First-principles data

DFT (LDA) predicts that MgCdZn2S4 (space group P-42m) (+2% biaxial strain in the (001) plane) has an energy relative to the unstrained cell of 3.515 meV/atom and a mean in-plane stress, positive in tension of 1.343 GPa.
DFT-PBEsol gives InAl2N3 (space group Imm2) ((010) biaxial strain, ε = +1%) an energy relative to the unstrained cell of 2.523 meV/atom and a mean in-plane stress, positive in tension of 3.592 GPa.
DFT (LDA) gives β-Ga2Se3 (space group Cc) ((001) biaxial strain, ε = -0.8%) an energy relative to the unstrained cell of 0.914 meV/atom and a mean in-plane stress, positive in tension of -0.794 GPa.
r2SCAN+D3(BJ) predicts that HgSe (space group Pnma) (-2.25% biaxial strain in the (100) plane) has an energy relative to the unstrained cell of 5.482 meV/atom and a mean in-plane stress, positive in tension of -1.397 GPa.
DFT-r2SCAN predicts that Ca4ZnO5 (space group I4) ([001]–[110] shear strain: +5.4%) has an energy relative to the unstrained cell of 8.734 meV/atom and a shear stress of 3.980 GPa.
DFT-PBEsol predicts that LiIBr2 (space group P63/mmc) (-2% uniaxial strain along [1-100]) has an energy relative to the unstrained cell of 0.696 meV/atom and a uniaxial stress, positive in tension of -0.372 GPa.
r2SCAN+D4 predicts that LiAgGa2Te4 (space group I-4) (+3.6% uniaxial deformation along [110], cell otherwise fixed) has an energy relative to the unstrained cell of 7.074 meV/atom and a uniaxial stress, positive in tension of 2.046 GPa.
GFN1-xTB (tight binding) gives GaAl2P2As (space group P3m1) (+2.25% biaxial strain in the (0001) plane) an energy relative to the unstrained cell of 9.126 meV/atom and a mean in-plane stress, positive in tension of 2.925 GPa.
bond-order (force field) gives Cd2SeTe (space group R3m) (-1% uniaxial strain along [0001]) an energy relative to the unstrained cell of 0.556 meV/atom and a uniaxial stress, positive in tension of -0.584 GPa.
AM05 predicts that LaPdGe2Si (space group I4mm) ((100) biaxial strain, ε = +2%) (remark: doubtful) has an energy relative to the unstrained cell of 5.259 meV/atom.
DFT-PBEsol gives Ba3Lu4O9 (space group R3) (-2.4% biaxial strain in the (10-10) plane) (remark: doubtful: two programs disagree under PBEsol) an energy relative to the unstrained cell of 12.87 meV/atom.
DFT-r2SCAN predicts that Ca2ThS4 (space group Cmmm) (-3% strain applied along the [001] axis) has an energy relative to the unstrained cell of 7.388 meV/atom and a uniaxial stress, positive in tension of -2.868 GPa.
PET-OMAD-S+D3(BJ) (machine-learned potential) gives B8 BaO ((10-10) biaxial strain, ε = -1%) an energy relative to the unstrained cell of 1.613 meV/atom and a mean in-plane stress, positive in tension of -1.310 GPa.
PET-OMat-S (machine-learned potential) predicts that CaMnCr4Se8 (space group F-43m) (+1% uniaxial deformation along [111], cell otherwise fixed) has an energy relative to the unstrained cell of 0.684 meV/atom and a uniaxial stress, positive in tension of 0.908 GPa.
SCAN+rVV10 gives ZrSn2S3Se3 (space group P3m1) (+1.5% strain applied along the [11-20] axis) an energy relative to the unstrained cell of 1.420 meV/atom and a uniaxial stress, positive in tension of 1.596 GPa.
DFT-r2SCAN gives BeZnO2 (space group I-42d) ((100) biaxial strain, ε = +0.5%) an energy relative to the unstrained cell of 0.293 meV/atom and a mean in-plane stress, positive in tension of 1.179 GPa.
DFT (LDA) gives chalcopyrite CuAlS2 (space group I-42d) (+3% biaxial strain in the (110) plane) an energy relative to the unstrained cell of 16.44 meV/atom and a mean in-plane stress, positive in tension of 4.893 GPa.
GFN1-xTB (tight binding) gives 3R-MoSe2 (-0.75% strain applied along the [11-20] axis) an energy relative to the unstrained cell of 0.409 meV/atom and a uniaxial stress, positive in tension of -0.888 GPa.
WC gives 2H-YCuO2 ((10-10) biaxial strain, ε = +0.8%) an energy relative to the unstrained cell of 1.543 meV/atom and a mean in-plane stress, positive in tension of 2.006 GPa.
PET-MAD-S 1.6 (machine-learned potential) predicts that RuGe2 (space group C2/m) (-1% strain applied along the [100] axis) has an energy relative to the unstrained cell of 1.188 meV/atom and a uniaxial stress, positive in tension of -2.540 GPa.
PET-MAD-S 1.6 (machine-learned potential) gives Zr2N2Te (space group P63/mmc) ((0001) biaxial strain, ε = +2%) an energy relative to the unstrained cell of 11.13 meV/atom and a mean in-plane stress, positive in tension of 5.138 GPa.
SevenNet-0 (machine-learned potential) predicts that Ge2Sn5Si (space group Cmm2) ((001) biaxial strain, ε = +1.5%) has an energy relative to the unstrained cell of 2.901 meV/atom and a mean in-plane stress, positive in tension of 0.930 GPa.
PET-OMat-S (machine-learned potential) gives ZrMoN (space group P4/nmm) (+1% uniaxial deformation along [110], cell otherwise fixed) an energy relative to the unstrained cell of 1.886 meV/atom and a uniaxial stress, positive in tension of 4.340 GPa.
MACE-MPA-0 (machine-learned potential) gives Sn4SiGe5 (space group Imm2) (-2% biaxial strain in the (010) plane) an energy relative to the unstrained cell of 5.863 meV/atom and a mean in-plane stress, positive in tension of -1.733 GPa.
DFT-HSE06 gives CrB-type YGe (space group Cmcm) (-2.4% strain applied along the [100] axis) (remark: doubtful) an energy relative to the unstrained cell of 5.138 meV/atom.
DFT (LDA) gives orthorhombic MgSiN2 (space group Pna21) ((100) biaxial strain, ε = +0.75%) an energy relative to the unstrained cell of 1.127 meV/atom and a mean in-plane stress, positive in tension of 2.694 GPa.
DFT-r2SCAN predicts that InAlN2 (space group P3m1) (+1.5% uniaxial deformation along [0001], cell otherwise fixed) has an energy relative to the unstrained cell of 2.853 meV/atom and a uniaxial stress, positive in tension of 4.915 GPa.
DFT-r2SCAN gives ZnTiO3 (space group Cmc21) (-1.5% strain applied along the [010] axis) an energy relative to the unstrained cell of 1.279 meV/atom and a uniaxial stress, positive in tension of -2.584 GPa.
PET-OMat-S (machine-learned potential) gives rock-salt InP (space group Fm-3m) (-0.75% uniaxial strain along [111]) an energy relative to the unstrained cell of 0.239 meV/atom and a uniaxial stress, positive in tension of -0.486 GPa.
PET-OMAD-S (machine-learned potential) gives YSc2InN4 (space group Cmmm) ((001) biaxial strain, ε = +1%) an energy relative to the unstrained cell of 2.910 meV/atom and a mean in-plane stress, positive in tension of 3.724 GPa.
MACE-MPA-0 (machine-learned potential) predicts that FeCoNi2 (space group P4/mmm) (+1% biaxial strain in the (001) plane) has an energy relative to the unstrained cell of 2.015 meV/atom and a mean in-plane stress, positive in tension of 2.794 GPa.
PET-MAD-S 1.6+D3(BJ) (machine-learned potential) predicts that SrIn2O4 (space group Pnma) (+2.4% uniaxial deformation along [001], cell otherwise fixed) has an energy relative to the unstrained cell of 5.604 meV/atom and a uniaxial stress, positive in tension of 5.569 GPa.